| compound | space group | system | functional | EA [eV] | measured |
|---|---|---|---|---|---|
| AlN | Fm-3m | (110) surface, 5.7 Å film | PBE+D3(BJ) | 3.79 | AlN (wurtzite, P63mc): electron affinity = 1.9 eV (298 K) |
| ordered NaCl0.6Br0.4 (100) | C2/m | 18.2 Å thick layer | BLYP | 1.22 | - |